Calculated properties

[r²SCAN+SOC] C1 Hf2 Zn1 (Cmcm) (remark: doubtful: it includes the strain energy of another functional's geometry): formation energy from the elements = -0.72 eV/atom
[hybrid DFT (HSE06)] Ag4 Cu1 (C2/c) (remark: doubtful: it includes the strain energy of another functional's geometry): formation energy from the elements = 0.05 eV/atom
[DFT (PBEsol)] N1 Sc3 Si1 (P4/mbm): formation energy from the elements = -1.24 eV/atom
[PET-OMat-S (machine-learned potential)] Bi1 S1 Sc4 Te2 (Pmmm): formation energy from the elements = -1.12 eV/atom
[PET-OMat-S (machine-learned potential)] Ag2 Au1 In6 Ni3 Pd3 (R3): formation energy from the elements = -0.23 eV/atom
[MACE-MPA-0 (machine-learned potential)] Co2 N2 Sr1 (I4/mcm): formation energy from the elements = -0.33 eV/atom
[DFT (PBEsol)] Bi1 C2 Sc4 (R-3m): formation energy from the elements = -0.61 eV/atom
[BEEF-vdW] Co2 Fe1 Ni2 Ru3 (Fmm2) (remark: doubtful: it includes the strain energy of another functional's geometry): formation energy from the elements = 0.16 eV/atom